A surface Hf atom (bonded to 4 F and 4 O; 2.2 Å below the adsorbate-free surface's top heavy atom) beside reacted AlHMe2 (split into CH3Al (on F) and CH4 (with no bond to the surface)) on fluorinated (-111) facet of m-HfO2 (θ_F = 18.3 nm⁻²) (surface coverage 0.76 nm⁻²) was studied in r2SCAN ΔSCF on r2SCAN+rVV10 geometries (remark: its lab check passed, but had no case like this; the surface is metastable, as it has a lower form; its calibration, in a metal, may not carry over; other products may be lower; less sure, as electrons probably drifted into a level that the hole pulls down; less sure for a transition metal in a compound), where its Hf 4f7/2 core-level binding energy (CLBE, from the surface's pre-adsorption vacuum level, aligned to one measured peak) equals 24.88 eV.